Simulation summary

Task: estimate the LDA on r2SCAN+rVV10 geometries result for a free film of brookite (Pbca) TiO2 (with water at a chemical potential of -1.0 eV from a free molecule's energy at 0 K, from bulk and surface energies alone) (remark: the same calculation in r2SCAN+rVV10 missed its lab check; probably wrong, as the bulk phases come out in the wrong order; rough under about 2 nm).
Answer: thickness above which it is more stable than the rutile (P42/mnm) phase (at that phase's density) 0.97 nm